[r²SCAN+rVV10] polar Pca2₁ phase of HfO2 with 12.5 cat.% Ce, coherent with the (001) plane of the polar phase at +2% biaxial strain, in its own most stable orientation, one SQS supercell (Hf28Ce4O64): average QTAIM atomic charge of Ce = 2.42 e, average QTAIM atomic charge of Hf = 2.73 e, average QTAIM atomic charge of O = -1.35 e